Calculated properties

Within rSCAN, CoNiSi₄ (R-3m) is found to have a density of states N(E) averaged over approximately EF ± 0.4 eV of 0.173 states/eV per atom. A neutral hydrogen interstitial defect (Hᵢ) in PtCuAl₄ (P4/mmm) (24-atom host supercell) was studied in r2SCAN+rVV10, where its density of states N(E) averaged over approximately EF ± 0.4 eV equals 0.305 states/eV per atom. A neutral molybdenum-on-tungsten antisite (MoW) in Mo₇W (Im-3m) (32-atom host supercell) was studied in PBEsol, where its density of states N(E) averaged over approximately EF ± 0.4 eV equals 0.650 states/eV per atom. Within GFN1-xTB (tight binding), a neutral Si vacancy (site 6 of 8) in GeSi8C3 (P3m1) (36-atom cell) is found to have a density of states N(E) averaged over approximately EF ± 0.4 eV of 0.149 states/eV per atom.